- hexagonal MgBeSi (P6₃/mmc, hexagonal): DFT-r2SCAN bulk modulus 74 GPa